SevenNet-0 (machine-learned potential) gives the neutral point defect V_Ca in scheelite-type CaSeO4 (pure-element reservoirs, 24-atom supercell) a defect formation energy of 10.41 eV.
r2SCAN meta-GGA gives a neutral Te-on-Sb antisite in Na2AcSbTe4 (P2/m) (32-atom cell, from the pure elements) a defect formation energy of 1.38 eV.
vdW-DF3-opt2 gives a neutral Hf vacancy in TlHfS2F (P21/m) (30-atom cell, from the pure elements) (remark: doubtful: it includes the strain energy of another functional's geometry) a defect formation energy of 9.64 eV.
AM05 predicts that the neutral point defect V_Ba (site 1 of 2) in Ba3 Ca1 O9 Sn2 (P-3m1) (pure-element reservoirs, 30-atom supercell) (remark: doubtful: it includes the strain energy of another functional's geometry) has a defect formation energy of 9.33 eV.
GGA-PBEsol predicts that the neutral point defect O_i in Cu5 Ga2 Mg1 (P4/mmm) (pure-element reservoirs, 32-atom supercell) has a defect formation energy of -1.87 eV.
r2SCAN meta-GGA predicts that the neutral point defect H_i in Ga1 Mg14 Zn1 (P-6m2) (pure-element reservoirs, 48-atom supercell) has a defect formation energy of 0.23 eV.
HSE06 hybrid DFT gives the neutral point defect V_H (9-fold site) in Gd1 H3 (P-3c1) (Gd-rich limit, 24-atom supercell) (remark: doubtful: it includes the strain energy of another functional's geometry) a defect formation energy of 0.03 eV.
SCAN+rVV10 predicts that the neutral point defect In_i in Al4 In2 P5 Sb1 (P3m1) (pure-element reservoirs, 36-atom supercell) (remark: doubtful: it includes the strain energy of another functional's geometry) has a defect formation energy of 3.51 eV.